With r²SCAN, we obtain for an O atom (bonded to 4 In at 2.16 to 2.27 Å) in a-InGaO (In:Ga = 2:1) (defect-free, quenched sample 1) (remark: such values missed their lab check; a learned potential made the glass) a quadrupole coupling C_Q of ¹⁷O of 3.11 MHz and a field-gradient asymmetry η of 0.20.

Calculations on gaseous SnMe3(CH2Ph) (name: (benzyl)trimethyltin) with binary-encounter-Bethe (BEB) theory on Hartree-Fock orbitals with an ωB97M-V threshold (remark: not checked against measurements) yield an electron-impact ionization rate coefficient (Maxwellian electrons, kT = 2 eV) of 1e-15 m³/s, an electron-impact ionization rate coefficient (Maxwellian electrons, kT = 3 eV) of 6.9e-15 m³/s, an electron-impact ionization rate coefficient (Maxwellian electrons, kT = 5 eV) of 4.1e-14 m³/s and an electron-impact ionization rate coefficient (Maxwellian electrons, kT = 10 eV) of 2e-13 m³/s.

With RPBE on r2SCAN+rVV10 geometries, we obtain for one Sn atom on free-standing pristine monolayer 1T-TiS2 (remark: not checked against measurements) a barrier to pass through the sheet from where it lands of 4.08 eV.

With LAK on r2SCAN geometries, we obtain for an O atom (bonded to 2 In and 1 Ga; to 2 In, 1 Ga and 1 Zn without the defect; 3.18 Å from the defect) at an O vacancy (charge +2; the missing O was bonded to 3 In and 1 Ga; nearest metals In at 2.0 Å, In at 2.2 Å, Ga at 2.8 Å, In at 2.8 Å and In at 3.5 Å) in amorphous phase of InGaZnO<sub>4</sub> (270 K/ps quench) (remark: such values missed their lab check; a learned potential made the glass; the structure isn't a minimum in HSE06; includes a lasting rearrangement of the glass) a quadrupole coupling C_Q of ¹⁷O of 5.17 MHz.

Calculations on wurtzite AlN doped with 8.33% La on the cation sites, with the dopants aligned in continuous columns along the c axis (stress-free, Al44La4N48 cell, lowest unconstrained path found for polarization reversal in 48 formula units) with r2SCAN+rVV10 (remark: not checked against measurements) yield a switching barrier of 77.0 meV per formula unit.

Calculations on the reaction W(C2H5)Cl4* → WCl4* + C2H5* on W(110) with harmonic transition-state theory on RPBE//rev-vdW-DF2 (remark: only an estimate, as no saddle converged) yield a log10 of the forward rate constant in s⁻¹ (200 °C) of 6.7, a log10 of the forward rate constant in s⁻¹ (300 °C) of 7.7, a log10 of the forward rate constant in s⁻¹ (400 °C) of 8.4 and a log10 of the backward rate constant in s⁻¹ (300 °C, per site at unit coverages) of 4.0.

Calculations on 6.25 cat% La-doped polar orthorhombic ZrO<sub>2</sub> (Pca21) with charge-compensating vacancies on 1.56% of the oxygen sites and dopants sequentially filling neighboring cation layers perpendicular to the c axis (stress-free, Zr30La2O63 cell, single domain, axis 1 the long one and 3 along the polarization as counted from fluorite) with LDA (remark: not checked against measurements) yield a piezoelectric constant e33 of -1.98 C/m², a piezoelectric constant e31 of -0.97 C/m², a piezoelectric constant e32 of -2.15 C/m², a piezoelectric constant e15 of -0.15 C/m² and a piezoelectric constant e24 of 0.75 C/m².

Calculations on the F dopant at the O site of amorphous In-Ga-O with cation ratio In:Ga = 1:5 (at an O site originally bonded to Ga at 1.84 Å, Ga at 1.90 Å, Ga at 1.98 Å) with HSE06 (relaxed in HSE06) (remark: a learned potential made the glass; not checked against measurements; one site in one model) yield a transition level below conduction band (+1/-1) of -0.61 eV.

With r2SCAN+rVV10, we obtain for the reaction Ru(tmm)(CO)3 → Ru(tmm)(CO)2* + CO (Ru(tmm)(CO)3 = tricarbonyl(trimethylenemethane)ruthenium) at a full inhibitor layer of HCOOH (bound by HCOOH + NH2* → CHO2* + NH3; 4.3 per nm²), less one molecule per cell, on amorphous Si<sub>3</sub>N<sub>4</sub> with surface densities of 4.3 NH<sub>2</sub> and 4.3 NH per nm² (1.16 nm² cell) (remark: not checked against measurements; an unconfirmed saddle; its edge-sharing tetrahedra may be unusually reactive; one patch of a glass that a learned potential made; the slab has a lower form) a transition-state energy (relative to the separated reactants) of 1.05 eV, an activation barrier (from the adsorbed state) of 1.71 eV and a shift of the transition-state energy by the inhibitor (inhibited less uninhibited surface, each at its best site) of 0.13 eV.

Calculations on the 180° (010) wall between ferroelectric domains of Pca21 orthorhombic Hf<sub>0.5</sub>Zr<sub>0.5</sub>O<sub>2</sub> (with the tetragonal pattern kept and the polar layers shifted by half a cell, cations ordered in planes that alternate along b) with r2SCAN+rVV10 (remark: not checked against measurements) yield a theoretical band gap (of a single domain, on the supercell's k-mesh) of 4.56 eV, a theoretical band gap (with the walls, on the supercell's k-mesh) of 4.34 eV, a valence band edge relative to a single domain's of 0.19 eV and a conduction band edge relative to a single domain's of -0.03 eV.

With detailed balance with unit sticking on optB88-vdW//rev-vdW-DF2, we obtain for SiH3N(C(CH3)(NCH3))(CH3) adsorbed on Ni/Si-terminated NiSi(010) (axes b < a < c) (remark: the same calculation in rev-vdW-DF2 missed its lab check on binding energies) a log10 of the desorption rate constant in s⁻¹ (200 °C) of -0.1, a log10 of the desorption rate constant in s⁻¹ (300 °C) of 3.5 and a log10 of the desorption rate constant in s⁻¹ (400 °C) of 6.0.

Calculations on a missing gallium atom (V<sub>Ga</sub>) in β-Ga<sub>2</sub>O<sub>3</sub> (on the Ga site with 4 O neighbours at a mean 1.84 Å, net spin 3 μB at charge +2 and 2 μB at charge +1) with HISS (remark: the same atoms are lower as another defect; the spin is unsure; such barriers missed their lab check, and real ones can be far lower) yield a Marcus capture barrier (electron capture at charge +2) of 1.50 eV.

With rev-vdW-DF2 on r2SCAN+rVV10 geometries, we obtain for the reaction Si-O + NH3 → Si-NH2 + H-O of one molecule with one Si-O bond in amorphous SiO<sub>2</sub> structure of typical density obtained via bond-switching moves (at one 1.64 Å bond picked for a low product, with the attacked Si bonded to 4 O, and the leaving O to 2 Si at an angle of 143° to the bond) (remark: the same calculation in r2SCAN+rVV10 missed its lab check on reaction energies; the glass is a bond-switching model) a reaction energy (from the free gas and the empty glass, negative if favourable) of -0.25 eV.

With r2SCAN+rVV10, we obtain for the etch step (*Si)2(*SiH)Si(CH3) + H2O(g) → (*Si)2Si(CH3)(OH) + *SiH2 (H2O breaking the Si-Si dimer bond) on Si(100)-(2×1), with one H on each dimer atom (1.18 nm² cell) (remark: this method missed its lab check on barriers) an activation barrier (from the adsorbed state) of 1.54 eV, a transition-state energy (relative to the separated reactants) of 1.33 eV, a reverse barrier of 2.04 eV and an overall barrier (largest rise from any state to a later one) of 1.54 eV.

With optB88-vdW//rev-vdW-DF2, we obtain for the reaction 1/6 AlH3(N(CH3)3)(g) + IrCl(CO)3(g) → Ir(s) + 1/6 AlCl3(g) + 1/6 N(CH3)3(g) + 3 CO(g) + 1/2 HCl(g) (remark: this method missed its lab check, putting depositions too far uphill) an electronic reaction energy of 1.46 eV, a reaction free energy with each gas at 1 bar (200 °C) of -0.41 eV, a reaction free energy with each gas at 1 bar (300 °C) of -0.77 eV and a reaction free energy with each gas at 1 bar (400 °C) of -1.12 eV.

Calculations on the reaction F* + H* → HF(g) (recombinative desorption) at neighbouring atoms of two dimers in one row (Ge-F and Ge-H) on Si(001)-(2×1), bare except at the reaction site (2.36 nm² cell) with HSE06-D3(BJ)//r2SCAN+rVV10 (remark: r2SCAN+rVV10 missed its lab check on barriers; a state with two lone dangling bonds may have a lower, spin-polarized form) yield an activation barrier of 1.63 eV and a reverse barrier (from the adsorbed products) of 0.61 eV.

With HSE06 on r2SCAN geometries, we obtain for a Zn atom (bonded to 4 O; 3.77 Å from the defect) at an O vacancy holding one H (charge +1; as H on metal; the missing O was bonded to 1 In and 3 Zn; nearest metals Zn at 1.9 Å, In at 1.9 Å, Zn at 2.1 Å, Zn at 2.6 Å and Zn at 3.3 Å) in a-InZnO (In:Zn = 1:1) (remark: such values missed their lab check; a learned potential made the glass) a quadrupole coupling C_Q of ⁶⁷Zn of -17.8 MHz.

Calculations on the reaction Co(Me-amd)* + H* → Co* + HMe-amd* on Co/Si-terminated CoSi(100) (HMe-amd: N,N'-dimethylacetamidine, Me-amd: N,N'-dimethylacetamidinate) with r2SCAN+rVV10//rev-vdW-DF2 (remark: this method puts whole depositions too far uphill; the energy of spin polarization is rev-vdW-DF2's; the slab's lower magnetic state isn't used) yield a reaction energy (each species adsorbed separately) of 0.92 eV.

Calculations on a single Cu adatom at a close-packed step, with Ru in every second site of its edge, of Cu(100) with r2SCAN+rVV10 (remark: this method missed its lab check on metal adatoms; the added element's arrangement is assumed) yield an adsorption energy at the step's foot, from the free atom (negative if bound) of -3.921 eV.

With r²SCAN, we obtain for an In atom (bonded to 6 O at 2.14 to 2.41 Å) in amorphous In-Ga-Zn oxide (In:Ga:Zn = 1:2:1) (defect-free, quenched sample 2) (remark: such values missed their lab check, which had only other elements; a learned potential made the glass) a quadrupole coupling C_Q of ¹¹⁵In of 212 MHz and a field-gradient asymmetry η of 0.62.

Calculations on the transition state of the gas-phase abstraction Ir(EtCp)(chd) + OH → Ir(cyclo[C(CH2CH2)CHCHCHCH])(chd) + H2O (doublet path; chd: 1,3-cyclohexadiene) with ωB97X-D3(BJ) yield a C-H distance (breaking bond) of 1.22 Å, a C-H Mayer bond order (breaking bond) of 0.69, a O-H distance (forming bond) of 1.32 Å and a O-H Mayer bond order (forming bond) of 0.39.

With scalar-relativistic r2SCAN, we obtain for a free pair of neutral molybdenum and lanthanum atoms (lowest electronic state found, the interaction energy over the bare nuclei's repulsion) (remark: not checked against measurements) a screening function (0.8 Å apart) of 0.0148, a screening function (0.9 Å apart) of 0.0105 and a screening function (1 Å apart) of 0.00747.

With harmonic transition-state theory on r2SCAN+rVV10//rev-vdW-DF2, we obtain for decomposition of adsorbed Al(CH3)Cl2 to adsorbed AlCl2 and adsorbed CH3 on the Ru(0001) surface (remark: the same calculation in rev-vdW-DF2 missed its lab check on barriers; a bond is so stretched that an adsorbate may be little more than its pieces; no saddle, as the path falls straight to the products) a log10 of the forward rate constant in s⁻¹ (200 °C) of 10.1, a log10 of the forward rate constant in s⁻¹ (300 °C) of 10.2 and a log10 of the forward rate constant in s⁻¹ (400 °C) of 10.4.

With RPBE//rev-vdW-DF2, we obtain for the reaction TaCp(CO)4(g) + 3 Al(CH3)3(g) + 28/11 H2(g) → Al3Ta(s) + CpH(g) + 27/22 C2H4(g) + 4 CO(g) + 72/11 CH4(g) (remark: this method missed its lab check, putting depositions too far uphill) an electronic reaction energy of -1.21 eV, a reaction free energy with each gas at 1 bar (200 °C) of -4.20 eV, a reaction free energy with each gas at 1 bar (300 °C) of -4.87 eV and a reaction free energy with each gas at 1 bar (400 °C) of -5.50 eV.

Calculations on a C atom (in C8H27MoN4; bonded to 3 H and N; one of 8 alike) of reacted Mo(NMe2)4 (turned into C8H27MoN4 (with H3 from the slab, on O)) on TiN(111), with a full layer of O in the places of the next N, and H on one O in three (coverage 1.08 per nm²) with PBEsol ΔSCF on r2SCAN+rVV10 geometries (remark: its lab check passed, but had no case like this; an idealized termination; other products may be lower; the hole is probably overscreened in this small cell) yield a core-level C 1s binding energy (from the Fermi level, calibrated to one measured line) of 286.30 eV.

Calculations on the reaction O-H* + HfBr4 → O-HfBr3* + HBr (first ligand exchange) on hydroxylated α-Al<sub>2</sub>O<sub>3</sub>(0001) surface (15.3 bridging OH nm⁻²) (1.37 nm² cell) with r2SCAN+rVV10 (remark: not checked against measurements) yield an adsorption energy before reaction (negative if bound) of -2.73 eV, a reaction energy (from the separated reactants to the separated products) of -1.63 eV, a reaction energy (from the separated reactants to the separated products, at the best site found) of -1.93 eV, a reaction energy (from the separated reactants to the adsorbed products, before desorption) of -2.09 eV and a desorption energy of the gaseous product of 0.47 eV.

With r²SCAN, we obtain for Cu dissolved interstitially in a-SiCN:H with 39% H (charge 0, mean over cells' lowest sites) (remark: this method missed its lab check; the glass is a bond-switching model) a distance from Cu to its nearest atom of 1.78 Å.

With PBE0-D3(BJ), we obtain for the gas-phase reaction SiMe4 + NH3 → SiMe3(NH2) + CH4 a reaction enthalpy at 298 K of -52.1 kJ/mol and a reaction entropy at 298 K and 1 bar of 13 J/(mol K).

With r2SCAN + Boltzmann transport, we obtain for the (110) surface of CsCl-type RhAl covered by a thin melt-quenched tantalum film (layer of 26 atoms per nm², mean of 2 samples, 100 Å² surface cell) (remark: this method missed its lab check on pure metals; a learned potential made the layer; so thin a layer can crystallize, which makes the result depend on the cell; the samples are probably one ordered structure; a wider cell would probably scatter more) a diffuseness 1 - p of electron scattering (share of drift momentum lost, 0 if specular) of 0.452, an added resistivity times thickness per surface of a thick film (averaged over current directions) of 12.79 μΩ cm nm, an added resistivity times thickness per surface of a thick film (current along [001]) of 14.70 μΩ cm nm and an added resistivity times thickness per surface of a thick film (current along [1-10]) of 10.94 μΩ cm nm.

Calculations on gaseous FeCp⁺ (cation of: (cyclopentadienyl)iron) with ωB97M-V//ωB97X-D3(BJ) yield a ground-state spin multiplicity of 5.

Calculations on the reactant complex of the gas-phase oxidative addition Rh(C2H4)Cp + HCl → RhH(C2H4)CpCl (singlet) with ωB97X-D3(BJ) yield an entropy at 298 K and 1 bar relative to the separated reactants of -130.1 J/(mol K) and a total Hirshfeld charge on the first reactant's atoms of -0.17 e.

Calculations on a Ga atom (bonded to 5 O at 1.84 to 2.01 Å) in a-GaZnO (Ga:Zn = 1:2) (defect-free, quenched sample 1) with r2SCAN with semicore states (remark: such values missed their lab check; a learned potential made the glass) yield a quadrupole coupling C_Q of ⁷¹Ga of 11.9 MHz.